DFT results

Calculations on CaV<sub>2</sub>O<sub>6</sub> (calcium vanadium oxide) (space group C2/m, monoclinic) (at 300 K) with r2SCAN meta-GGA yield a median heat-carrier speed in the most thermally conductive direction of 3.2 km s⁻¹ and a median τ of heat-carrying phonons along the κ<sub>max</sub> direction of 1.3 ps.
With r2SCAN+rVV10, we obtain for As<sub>2</sub>TeSe<sub>2</sub> (space group C2/m, monoclinic) (at 300 K) a median heat-carrier speed in the most thermally conductive direction of 1.4 km s⁻¹ and a median τ of heat-carrying phonons along the κ<sub>max</sub> direction of 5.2 ps.
Calculations on α-Hg2MoO4 (space group C2/c) (at 600 K) with r2SCAN+rVV10 yield a median phonon group velocity (heat-carrying modes, minimum-κ direction) of 0.91 km s⁻¹ and a median relaxation time τ of the heat carriers in the most thermally resistive direction of 6.2 ps.
With r2SCAN+rVV10, we obtain for RbMnAs (rubidium manganese arsenide) (space group P4/nmm, tetragonal) (at 300 K) a median phonon group velocity (heat-carrying modes, minimum-κ direction) of 0.91 km s⁻¹ and a median relaxation time τ of the heat carriers in the most thermally resistive direction of 17 ps.
With r2SCAN meta-GGA, we obtain for HoAsSe (space group Pnma, orthorhombic) (at 600 K) a median phonon group velocity (heat-carrying modes, minimum-κ direction) of 1.6 km s⁻¹ and a median relaxation time τ of the heat carriers in the most thermally resistive direction of 5.9 ps.
Calculations on ZnTeO<sub>4</sub> (space group C2/c, monoclinic) (at 300 K) with r2SCAN meta-GGA yield a median phonon group velocity (heat-carrying modes, minimum-κ direction) of 1.9 km s⁻¹ and a median relaxation time τ of the heat carriers in the most thermally resistive direction of 11 ps.
With r2SCAN+rVV10, we obtain for IrBr<sub>3</sub> (iridium bromide) (space group C2/m, monoclinic) (at 600 K) a median phonon group velocity (heat-carrying modes, minimum-κ direction) of 1.0 km s⁻¹ and a median relaxation time τ of the heat carriers in the most thermally resistive direction of 20 ps.
With r2SCAN+rVV10, we obtain for Pb<sub>2</sub>CdI<sub>6</sub> (lead cadmium iodide) (space group P-31m, trigonal) (at 300 K) a median heat-carrier speed in the most thermally conductive direction of 0.95 km s⁻¹ and a median τ of heat-carrying phonons along the κ<sub>max</sub> direction of 11 ps.
With r2SCAN meta-GGA, we obtain for Zn<sub>2</sub>MnPd<sub>2</sub>O<sub>8</sub> (zinc manganese palladium oxide) (space group C2/m, monoclinic) (at 300 K) a median phonon group velocity (heat-carrying modes, minimum-κ direction) of 2.5 km s⁻¹ and a median relaxation time τ of the heat carriers in the most thermally resistive direction of 33 ps.
With r2SCAN+rVV10, we obtain for KMgSb (potassium magnesium antimonide) (space group P4/nmm, tetragonal) (at 600 K) a median phonon group velocity (heat-carrying modes, minimum-κ direction) of 1.1 km s⁻¹ and a median relaxation time τ of the heat carriers in the most thermally resistive direction of 6.8 ps.
Calculations on CaY<sub>2</sub>Te<sub>4</sub> (calcium yttrium telluride) (space group P2/m, monoclinic) (at 300 K) with r2SCAN+rVV10 yield a median heat-carrier speed in the most thermally conductive direction of 1.2 km s⁻¹ and a median τ of heat-carrying phonons along the κ<sub>max</sub> direction of 18 ps.
With r2SCAN meta-GGA, we obtain for Na<sub>2</sub>BeB<sub>2</sub>O<sub>5</sub> (space group C2/c, monoclinic) (at 300 K) a median heat-carrier speed in the most thermally conductive direction of 2.5 km s⁻¹ and a median τ of heat-carrying phonons along the κ<sub>max</sub> direction of 2.6 ps.
Calculations on CuBSe<sub>2</sub> (space group C2/m, monoclinic) (at 300 K) with r2SCAN meta-GGA yield a median heat-carrier speed in the most thermally conductive direction of 1.5 km s⁻¹ and a median τ of heat-carrying phonons along the κ<sub>max</sub> direction of 3.3 ps.
Calculations on Sr<sub>2</sub>FeCrAsO<sub>3</sub> (space group P4/nmm, tetragonal) (at 600 K) with r2SCAN meta-GGA yield a median heat-carrier speed in the most thermally conductive direction of 2.1 km s⁻¹ and a median τ of heat-carrying phonons along the κ<sub>max</sub> direction of 4.9 ps.
Calculations on VSe<sub>4</sub> (vanadium selenide) (space group C2/c, monoclinic) (at 300 K) with r2SCAN+rVV10 yield a median heat-carrier speed in the most thermally conductive direction of 2.3 km s⁻¹ and a median τ of heat-carrying phonons along the κ<sub>max</sub> direction of 14 ps.
With r2SCAN meta-GGA, we obtain for AgTaTeO<sub>6</sub> (space group P-31c, trigonal) (at 300 K) a median phonon group velocity (heat-carrying modes, minimum-κ direction) of 1.1 km s⁻¹ and a median relaxation time τ of the heat carriers in the most thermally resistive direction of 6.0 ps.